formula	symmetry	case	theory	remark	result
gaseous SCl⁺	-	cation of: sulfur monochloride	ωB97M-V//ωB97X-D3(BJ)	-	multiplicity of the electronic ground state 3
clean (110) surface of NiAl	-	surface Al atom (bonded to 6 Ni and 2 Al, and to Cl of the adsorbate; 0.2 Å above the adsorbate-free surface's top heavy atom; one of 2 alike) beside intact adsorbed AlMeCl2, 1.08 nm⁻² coverage	RPBE ΔSCF on r2SCAN+rVV10 geometries	its lab check passed, but had no case like this; its calibration, in a metal, may not carry over	Al 2p3/2 binding energy (referenced to the Fermi level, calibrated to one measured line) 72.92 eV
SiO₂(101) (α-cristobalite, 4.9 single silanols/nm²)	-	band of the symmetric C-H stretch of CH2 bonded to C and Si (one mode per cell) at the reacting site after the step O-H* + Si(nPr)Cl3 → O-Si(nPr)Cl2* + HCl, 1.6 nm² per periodic cell	r2SCAN+rVV10	such values missed their lab check in r2SCAN+rVV10; the product may have lower forms	harmonic vibrational frequency 2997 cm⁻¹; ν_anh (Morse estimate) 2867 cm⁻¹; ω_harm (D in place of H) 2179 cm⁻¹
CaIr3Si7	R-3c	r2SCAN structure	HSE06 + Boltzmann transport with a constant mean free path	the same calculation in r2SCAN missed its lab check	single-band carrier concentration at 295 K from the absolute value of the mean RH 1.31 ×10²² cm⁻³; Hall mobility per nm of mean free path at 295 K 1.50 cm² V⁻¹ s⁻¹
pristine (0001) facet of h-La₂O₃	-	reaction LaCl3(PMe3)2* + 3 H* (on O) → La vacancy holding 3 H + LaCl3(PMe3)2(g) at a top La atom (originally bonded to 6 O), 1.20 nm² slab cell	ωB97M-V//r2SCAN+rVV10	not checked against measurements; a state may be metastable; the last uptake includes an O atom's return to its site	energy required for desorption of the etch product 4.41 eV
vapor-phase elimination of atomic F from POF to give PO	-	-	ωB97M-V//ωB97X-D3(BJ)	not checked against measurements	0 K bond dissociation energy 5.68 eV
isolated slab with 6 metal-atom layers built from bulk P42/nmc HfO₂ in the (101) orientation	-	indexed on a 3.6 × 3.6 × 5.2 Å cell, bare, doped with 1 Y for Hf and 1 interstitial H per 45 Å² cell, dopants in the second cation layer	LDA on r2SCAN+rVV10 geometries	the same calculation in r2SCAN+rVV10 missed its lab check; the doped film is only metastable; the doped film is only metastable with the dopants in the middle	ΔE_seg of Y from the middle of the slab (favorable if < 0) -0.703 eV per Y
[Ce(H₃SiO₄)(OH)(H₂O)₆]⁺(aq)	-	square antiprismatic, doublet, ligand bound by 1 O, protonated at O ×3; ligand, in any protonation state: silicate	ωB97M-V/SMD//B3LYP-D4 with no outer waters	-	IAO charge on Ce 1.41 e; IAO charge on the H₃SiO₄ ligand -0.68 e; average intrinsic atomic orbital (IAO) charge per coordinated water molecule 0.13 e; IAO charge on the hydroxide ligand -0.49 e; most positive H atomic charge (IAO) 0.426 e; Ce spin population 1.01